Computed values

| formula | system | theory | remark | energy difference from the polar phase [meV per 10-atom cell] |
|---|---|---|---|---|
| single-layer CuInP2S6 with the CuInP2S6 structure | +4% biaxial strain, nonpolar reference structure in the polar cell | HSE06 on r²SCAN+rVV10 geometries | not checked against measurements | 351.96 |